Compound, System, Theory, Remark, Result
gas-phase reaction SiH3OCH(CH2N(CH3)2)(CH3) → SiHOCH(CH2N(CH3)2)(CH3) + H2, -, r²SCAN-D4//PBE0-D3(BJ), not checked against measurements, reaction enthalpy at 298 K 126.1 kJ/mol
the gas-phase reaction RuH2(PF3)4 → Ru(PF3)4 + H2, -, r²SCAN-D4//PBE0-D3(BJ), not checked against measurements, reaction enthalpy at 298 K 151.4 kJ/mol
gas-phase reaction Rh(iPr-amd)(chd) + NH3 → Rh(NH2)(chd) + HiPr-amd, "chd: 1,3-cyclohexadiene, iPr-amd: N,N'-diisopropylacetamidinato", ωB97M(2)//PBE0-D3(BJ), not checked against measurements, reaction enthalpy at 298 K 123.0 kJ/mol
gas-phase reaction Ru(acac)2(CO)2 + NH3 → Ru(NH2)(acac)(CO)2 + Hacac, acac: acetylacetonato, r²SCAN-D4//PBE0-D3(BJ), not checked against measurements, reaction enthalpy at 298 K 132.7 kJ/mol
gas-phase oxidative addition Pt(acac)2 + H2 → PtH2(acac)2, acac: acetylacetonate, PW6B95-D3(BJ)//ωB97X-D3(BJ), the same calculation in ωB97M-V missed its lab check on transition metals' reaction enthalpies, enthalpy of reaction at 298 K 19.6 kJ/mol
gas-phase reaction Mo(CH2CHCH2)4 → Mo(CH2CHCH2)2 + CH2CHCH2CH2CHCH2, -, ωB97M-V//PBE0-D3(BJ), "not checked against measurements; unsure, as CCSD(T) disagrees; a ground state's spin is unsure", reaction enthalpy at 298 K 214.8 kJ/mol
gas-phase reaction Si(OCH3)3(CH2CH2CH3) + Si(NH2)4 → Si(NH2)(OCH3)2(CH2CH2CH3) + Si(NH2)3(OCH3), second reactant: a molecular model of an amino group; surface modeled: silicon nitride, r²SCAN-D4//ωB97X-D3(BJ), not checked against measurements, enthalpy of reaction at 298 K 0.7 kJ/mol
the gas-phase protolysis RhH(CO)4 + HI → RhI(CO)4 + H2, -, PBE0-D3(BJ)//ωB97X-D3(BJ), the same calculation in ωB97M-V missed its lab check on transition metals' reaction enthalpies, enthalpy of reaction at 298 K -37.6 kJ/mol
the gas-phase reaction Si(CH3)3(OC(CH3)(CHC(CH3)(O))) → Si(CH3)3(OH) + CH3C(O)CHCCH2, -, r²SCAN-D4//PBE0-D3(BJ), not checked against measurements, reaction enthalpy at 298 K 129.5 kJ/mol
gas-phase reaction Al(EtCp)Cl2 → Al(cyclo[C(CH2)CHCHCHCH])Cl2 + CH3, -, ωB97M(2)//PBE0-D3(BJ), not checked against measurements, reaction enthalpy at 298 K 343.1 kJ/mol
gas-phase reaction HfCl3(NiPr2) → HfHCl3 + iPrN=CMe2, -, ωB97M(2)//PBE0-D3(BJ), not checked against measurements, reaction enthalpy at 298 K 222.2 kJ/mol
gas-phase reaction Hf(CH3)2Cp2 + SiH(OSiH3)3 → HfH(CH3)Cp2 + Si(CH3)(OSiH3)3, second reactant: a molecular model of a hydride; surface modeled: silica, r²SCAN-D4//ωB97X-D3(BJ), not checked against measurements, enthalpy of reaction at 298 K -30.2 kJ/mol
gas-phase ligand-exchange route leading from WO₂Cl₂ + SiH₃N(CH₃)₂ to WO₂(N(CH₃)₂)Cl + SiH₃Cl, -, PW6B95-D3(BJ)//ωB97X-D3(BJ), not checked against measurements, enthalpy of reaction at 298 K -32.6 kJ/mol
the gas-phase reaction SnMe(NMe2)3 + NH3 → Sn(NH2)(NMe2)3 + CH4, -, ωB97M-V//PBE0-D3(BJ), not checked against measurements, reaction enthalpy at 298 K -18.6 kJ/mol; Gibbs free energy of reaction at 298 K and 1 bar -15 kJ/mol; Gibbs free energy of reaction at 500 K and 1 bar -13 kJ/mol; Gibbs free energy of reaction at 700 K and 1 bar -12 kJ/mol
gas-phase reaction Zr(NHMe)(OMe)3 → ZrH(OMe)3 + HN=CH2, -, PBE0-D3(BJ), not checked against measurements, "reaction enthalpy at 298 K 208.3 kJ/mol; reaction entropy change at 298 K, 1 bar 146 J/(mol K)"
gas-phase reaction CoCl2 → CoCl + Cl, -, ωB97M(2)//PBE0-D3(BJ), -, reaction enthalpy at 298 K 404.0 kJ/mol